DFT results

r2SCAN+U run on PbCu3V2O8Cl2 (#72) finished: V 3d electron count per atom (filled states) = 2.9, barycentre of the filled part of the V 3d band referenced to the valence band edge Ev = -3.67 eV, O 2p electron count per atom (filled states) = 4.9, barycentre of the filled part of the O 2p band referenced to the valence band edge Ev = -2.98 eV, Cl 3p electron count per atom (filled states) = 5.6, barycentre of the filled part of the Cl 3p band referenced to the valence band edge Ev = -1.37 eV
r²SCAN run on BaSrCu2As2 (#164) finished: Ba 5p electron count per atom (filled states) = 6.0, occupied Ba 5p band center relative to the Fermi level = -14.05 eV, Cu 3d electron count per atom (filled states) = 9.8, occupied Cu 3d band center relative to the Fermi level = -3.18 eV, As 4s electron count per atom (filled states) = 1.7, occupied As 4s band center relative to the Fermi level = -11.02 eV
r²SCAN run on SmZnSn (P63/mmc) finished: Sn 5p electron count per atom (filled states) = 3.4, occupied Sn 5p band center relative to the Fermi level = -2.50 eV
r2SCAN+rVV10 run on Ba6Ge2I3Cl (#12) finished: I 5p electron count per atom (filled states) = 5.7, occupied I 5p band center relative to the Fermi level = -4.77 eV, Cl 3p electron count per atom (filled states) = 5.8, occupied Cl 3p band center relative to the Fermi level = -6.18 eV
r2SCAN+rVV10 run on C13H15ClN2O (#4) finished: C 2p electron count per atom (filled states) = 2.8, barycentre of the filled part of the C 2p band referenced to the valence band edge Ev = -5.37 eV, H 1s electron count per atom (filled states) = 0.7, barycentre of the filled part of the H 1s band referenced to the valence band edge Ev = -5.97 eV, O 2p electron count per atom (filled states) = 4.8, barycentre of the filled part of the O 2p band referenced to the valence band edge Ev = -3.92 eV
r²SCAN run on Mg2NiRuSb2 (#72) finished: Ni 3d electron count per atom (filled states) = 9.0, occupied Ni 3d band center relative to the Fermi level = -1.99 eV, Ru 4d electron count per atom (filled states) = 7.8, occupied Ru 4d band center relative to the Fermi level = -2.44 eV, Sb 5s electron count per atom (filled states) = 1.7, occupied Sb 5s band center relative to the Fermi level = -10.20 eV
r2SCAN+rVV10 run on C9H19ClN2O2S2Si (#7) finished: Cl 3p electron count per atom (filled states) = 5.7, barycentre of the filled part of the Cl 3p band referenced to the valence band edge Ev = -0.47 eV
r²SCAN run on EuAl2Ge2 (#164) finished: Eu 5d electron count per atom (filled states) = 1.6, occupied Eu 5d band center relative to the Fermi level = -3.43 eV, Eu 4f electron count per atom (filled states) = 6.9, occupied Eu 4f band center relative to the Fermi level = -0.32 eV, Al 3p electron count per atom (filled states) = 1.8, occupied Al 3p band center relative to the Fermi level = -4.60 eV
r2SCAN+rVV10 run on SrSnTeSe (#25) finished: Sn 5s electron count per atom (filled states) = 1.9, barycentre of the filled part of the Sn 5s band referenced to the valence band edge Ev = -6.12 eV, Sn 5p electron count per atom (filled states) = 1.9, Te 5s electron count per atom (filled states) = 1.8, barycentre of the filled part of the Te 5s band referenced to the valence band edge Ev = -11.05 eV, Te 5p electron count per atom (filled states) = 5.0
r²SCAN run on CaB4S7 (#31) finished: B 2p electron count per atom (filled states) = 2.4, S 3p electron count per atom (filled states) = 4.4, barycentre of the filled part of the S 3p band referenced to the valence band edge Ev = -3.13 eV
r2SCAN+rVV10 run on Sr4SiP4 (#137) finished: Si 3p electron count per atom (filled states) = 2.5, P 3p electron count per atom (filled states) = 4.6, barycentre of the filled part of the P 3p band referenced to the valence band edge Ev = -1.57 eV
r²SCAN run on MgZn2S3 (#36) finished: Zn 3d electron count per atom (filled states) = 10, barycentre of the filled part of the Zn 3d band referenced to the valence band edge Ev = -5.81 eV, S 3p electron count per atom (filled states) = 5.3, barycentre of the filled part of the S 3p band referenced to the valence band edge Ev = -2.13 eV
r²SCAN run on Pd2Pt4In2B (I4/mmm) finished: In 5p electron count per atom (filled states) = 2.0, occupied In 5p band center relative to the Fermi level = -4.65 eV, B 2p electron count per atom (filled states) = 2.4, occupied B 2p band center relative to the Fermi level = -6.13 eV
r²SCAN run on FePdAs6 (C2/m) finished: Fe 3d electron count per atom (filled states) = 7.0, occupied Fe 3d band center relative to the Fermi level = -1.81 eV, Pd 4d electron count per atom (filled states) = 9.0, occupied Pd 4d band center relative to the Fermi level = -4.59 eV, As 4s electron count per atom (filled states) = 1.7, occupied As 4s band center relative to the Fermi level = -11.34 eV
r2SCAN+rVV10 run on BaAs2 (#14) finished: Ba 5p electron count per atom (filled states) = 6.0, barycentre of the filled part of the Ba 5p band referenced to the valence band edge Ev = -13.59 eV, As 4s electron count per atom (filled states) = 1.7, barycentre of the filled part of the As 4s band referenced to the valence band edge Ev = -10.55 eV, As 4p electron count per atom (filled states) = 3.9, barycentre of the filled part of the As 4p band referenced to the valence band edge Ev = -2.65 eV
r²SCAN run on AlN (aluminum nitride) (#216) finished: Al 3p electron count per atom (filled states) = 0.8, barycentre of the filled part of the Al 3p band referenced to the valence band edge Ev = -2.73 eV, N 2p electron count per atom (filled states) = 4.6, barycentre of the filled part of the N 2p band referenced to the valence band edge Ev = -2.10 eV
r²SCAN run on monoclinic zinc orthoborate finished: Zn 3d electron count per atom (filled states) = 9.9, barycentre of the filled part of the Zn 3d band referenced to the valence band edge Ev = -4.31 eV, B 2p electron count per atom (filled states) = 1.0, barycentre of the filled part of the B 2p band referenced to the valence band edge Ev = -4.87 eV, O 2p electron count per atom (filled states) = 5.2, barycentre of the filled part of the O 2p band referenced to the valence band edge Ev = -3.36 eV
r²SCAN run on Ag5Bi (Cmmm) finished: Ag 4d electron count per atom (filled states) = 9.9, occupied Ag 4d band center relative to the Fermi level = -4.76 eV, Bi 6s electron count per atom (filled states) = 1.9, occupied Bi 6s band center relative to the Fermi level = -11.08 eV, Bi 6p electron count per atom (filled states) = 3.8, occupied Bi 6p band center relative to the Fermi level = -3.26 eV
r²SCAN run on Sm3NiGaS7 (#173) finished: Sm 5d electron count per atom (filled states) = 1.8, Ni 3d electron count per atom (filled states) = 8.5, barycentre of the filled part of the Ni 3d band referenced to the valence band edge Ev = -2.21 eV, Ga 4s electron count per atom (filled states) = 0.9, barycentre of the filled part of the Ga 4s band referenced to the valence band edge Ev = -7.85 eV, Ga 4p electron count per atom (filled states) = 1.7
r2SCAN+U run on K2Mn3(HPO3)4 (#166) finished: P 3p electron count per atom (filled states) = 1.5, barycentre of the filled part of the P 3p band referenced to the valence band edge Ev = -6.21 eV, O 2p electron count per atom (filled states) = 5.1, barycentre of the filled part of the O 2p band referenced to the valence band edge Ev = -3.72 eV
r2SCAN+rVV10 run on C12H14N2O (#2) finished: N 2p electron count per atom (filled states) = 3.7, barycentre of the filled part of the N 2p band referenced to the valence band edge Ev = -4.61 eV
r²SCAN run on Ti8In4BN3 (#164) finished: B 2p electron count per atom (filled states) = 2.6, occupied B 2p band center relative to the Fermi level = -1.97 eV, N 2p electron count per atom (filled states) = 4.1, occupied N 2p band center relative to the Fermi level = -5.68 eV
r²SCAN run on MnFeNiAl (F-43m) finished: Mn 3d electron count per atom (filled states) = 5.7, occupied Mn 3d band center relative to the Fermi level = -2.53 eV, Fe 3d electron count per atom (filled states) = 7.0, occupied Fe 3d band center relative to the Fermi level = -1.73 eV, Ni 3d electron count per atom (filled states) = 8.8, occupied Ni 3d band center relative to the Fermi level = -2.37 eV
r²SCAN run on YSc2Pt2In3 (#38) finished: Y 4d electron count per atom (filled states) = 2.2, occupied Y 4d band center relative to the Fermi level = -2.72 eV, Sc 3d electron count per atom (filled states) = 1.8, occupied Sc 3d band center relative to the Fermi level = -2.32 eV, Pt 5d electron count per atom (filled states) = 9.0, occupied Pt 5d band center relative to the Fermi level = -3.63 eV
r²SCAN run on Ca2PdGa3 (#69) finished: Pd 4d electron count per atom (filled states) = 9.4, occupied Pd 4d band center relative to the Fermi level = -2.94 eV, Ga 4s electron count per atom (filled states) = 1.3, occupied Ga 4s band center relative to the Fermi level = -6.16 eV, Ga 4p electron count per atom (filled states) = 2.5, occupied Ga 4p band center relative to the Fermi level = -2.27 eV
r2SCAN+rVV10 run on CdZnTeSe (#9) finished: Cd 4d electron count per atom (filled states) = 10, barycentre of the filled part of the Cd 4d band referenced to the valence band edge Ev = -8.26 eV, Zn 3d electron count per atom (filled states) = 10, barycentre of the filled part of the Zn 3d band referenced to the valence band edge Ev = -6.65 eV, Te 5s electron count per atom (filled states) = 1.9, barycentre of the filled part of the Te 5s band referenced to the valence band edge Ev = -10.87 eV
r2SCAN+U run on Rb4Fe3F12 (C2/m) finished: Rb 4p electron count per atom (filled states) = 6.0, barycentre of the filled part of the Rb 4p band referenced to the valence band edge Ev = -9.41 eV, Fe 3d electron count per atom (filled states) = 5.7, barycentre of the filled part of the Fe 3d band referenced to the valence band edge Ev = -5.77 eV, F 2p electron count per atom (filled states) = 5.7, barycentre of the filled part of the F 2p band referenced to the valence band edge Ev = -4.22 eV
r2SCAN+rVV10 run on Mg5TeSe4 (#119) finished: Te 5s electron count per atom (filled states) = 1.8, barycentre of the filled part of the Te 5s band referenced to the valence band edge Ev = -9.97 eV, Te 5p electron count per atom (filled states) = 5.4, barycentre of the filled part of the Te 5p band referenced to the valence band edge Ev = -1.43 eV, Se 4p electron count per atom (filled states) = 5.4, barycentre of the filled part of the Se 4p band referenced to the valence band edge Ev = -2.11 eV
r²SCAN run on La2Fe14C (#136) finished: C 2p electron count per atom (filled states) = 3.6, occupied C 2p band center relative to the Fermi level = -4.58 eV
r²SCAN run on Heusler DyAg2In finished: In 5p electron count per atom (filled states) = 2.7, occupied In 5p band center relative to the Fermi level = -2.47 eV
r²SCAN run on Mg3TaPt4 (P4/mmm) finished: Ta 5d electron count per atom (filled states) = 4.0, occupied Ta 5d band center relative to the Fermi level = -2.91 eV, Pt 5d electron count per atom (filled states) = 9.2, occupied Pt 5d band center relative to the Fermi level = -3.60 eV
r2SCAN+rVV10 run on In2GeSe (#122) finished: In 5s electron count per atom (filled states) = 1.1, barycentre of the filled part of the In 5s band referenced to the valence band edge Ev = -5.40 eV, In 5p electron count per atom (filled states) = 1.6, Ge 4s electron count per atom (filled states) = 1.3, barycentre of the filled part of the Ge 4s band referenced to the valence band edge Ev = -8.11 eV, Ge 4p electron count per atom (filled states) = 3.1